With DFT (PBEsol), we obtain for the band of the bend of NH bonded to two Si (the higher in wavenumber of 2 such; 2 modes per cell) at the reacting site before the step N-H* + MoCl5 → N-MoCl4* + HCl on β-Si$_3$N$_4$(0001) with surface densities of 6.0 nm⁻² for NH$_2$ and 6.0 nm⁻² for NH (computational cell 1.5 nm² in area) (remark: not checked against measurements) an infrared intensity (per cell, field normal to the surface) of 21 km/mol.

With rev-vdW-DF2, we obtain for the band of the skeletal bend at N bonded to two C, Hf and Zn (mixed with the skeletal bend at Hf bonded to three N and O; Zn-N stretch of N bonded to two C, Hf and Zn; one mode per cell) at the reacting site after the step Zn-O-H* + Hf(NMe2)4 → Zn-O-Hf(NMe2)3* + HNMe2 (earlier: ZnMe2 binds at O-H and loses Me as CH4, then H2O replaces the grafted group's Me with OH, releasing CH4) on hydroxylated (101) face of α-cristobalite SiO$_2$ with 4.9 OH nm⁻² present as single silanols (computational cell 1.6 nm² in area) (remark: not checked against measurements; the product may have lower forms) an infrared intensity (per cell, field normal to the surface) of 0.6 km/mol.

With rev-vdW-DF2, we obtain for the band of the O-H stretch of hydrogen-bonded OH bonded to two Al (2 modes per cell) at the reacting site before the step O-H* + RuCp2 → O-Ru(C5H5)* + CpH on hydroxylated α-Al2O3(0001), with 15.3 bridging OH per nm² (1.4 nm² cell) (remark: not checked against measurements) an infrared intensity (per cell, field normal to the surface) of 0.4 km/mol.

With r2SCAN+rVV10, we obtain for the band of the wag of SiH2 bonded to C and Ge (mixed with the rock of CH3 bonded to Si; Si-C stretch of CH3 bonded to Si; one mode per cell) at the reacting site after the step SiH3CH3(g) → SiH2CH3* + H* (at neighbouring atoms of two dimers in one row (bare Ge and bare Ge)) on bare silicon (001) surface with a 2×1 reconstruction (computational cell 2.4 nm² in area) (remark: not checked against measurements; the product may have lower forms) an infrared intensity (per cell, field normal to the surface) of 4.9 km/mol.

Calculations on the band of the bend of OH bonded to Ga and In (the higher in wavenumber of 2 such; one mode per cell) at the reacting site after the step O-SiH3* + H2O → O-SiH2(OH)* + H2 (earlier: SiH3(NiPr2) binds at O-H and loses NiPr2 as HNiPr2) on amorphous InGaZnO$_4$ surface with 6.9 OH groups per nm² (computational cell 1.2 nm² in area) with r2SCAN+rVV10 (remark: not checked against measurements; one small patch, and a learned potential made the glass; the product may have lower forms) yield an infrared intensity (per cell, field normal to the surface) of 7.1 km/mol.

Calculations on the band of the symmetric Ru-O stretch of O bonded to three Ru (4 modes per cell) on Ru(0001)-(2×2)-O (hcp hollow, 1/4 ML) (computational cell 1.0 nm² in area) with rev-vdW-DF2 (remark: not checked against measurements) yield an infrared intensity (per cell, field normal to the surface) of 13 km/mol.

Calculations on the band of the antisymmetric deformation of CH3 bonded to N (the higher in wavenumber of 2 such; 2 modes per cell) at the reacting site before the step NMe2* + H* → HNMe2 (earlier: HNMe2 dissociates at a bond to H) on bare Mo(110) (1.1 nm² cell) with DFT (PBEsol) (remark: not checked against measurements) yield an infrared intensity (per cell, field normal to the surface) of 9.0 km/mol.

Calculations on the band of the bend of OH bonded to two Hf (the higher in wavenumber of 2 such; 2 modes per cell) at the reacting site before the step O-H* + Si2Cl6 → O-Si(SiCl3)Cl2* + HCl (SiCl3 = trichlorosilyl) on hydroxylated m-HfO$_2$(-111) surface (OH coverage: 2.3 nm⁻² terminal, 2.3 nm⁻² bridging) (computational cell 1.3 nm² in area) with DFT (PBEsol) (remark: not checked against measurements; rough, from few k-points) yield an infrared intensity (per cell, summed over both in-plane directions) of 220 km/mol.

With HSE06-D3(BJ), we obtain for the band of the O-H stretch of OH bonded to Al (one mode per cell) at the reacting site after the step O-H* + HfCl4 → O-HfCl3* + HCl on OH/H-terminated AlN(10-10) (one OH on each surface Al, one H on each surface N) (computational cell 0.9 nm² in area) (remark: not checked against measurements; this method's intensities are noisy here, and weak ones by twofold or more; the product may have lower forms) an infrared intensity (per cell, field normal to the surface) of 42 km/mol.

Calculations on the band of the symmetric C-H stretch of CH3 bonded to Si (2 modes per cell) at the reacting site after the step SiMe3* → SiMe2* + Me* (earlier: SiMe3(NMe2) dissociates at its bond to NMe2) on clean Al(111) surface (computational cell 1.1 nm² in area) with r2SCAN+rVV10 (remark: not checked against measurements; the product may have lower forms) yield an infrared intensity (per cell, field normal to the surface) of 21 km/mol.